YCl (space group R-3m), free-standing 2D crystal, thickness of 3 layers by LDA (remark: doubtful: it includes the strain energy of another functional's geometry) => cleavage energy 0.13 J m⁻²
rock salt LuSe(110) surface (space group Fm-3m), film thickness 3.9 Å by PBE (remark: doubtful: it includes the strain energy of another functional's geometry) => surface energy γ 0.77 J m⁻²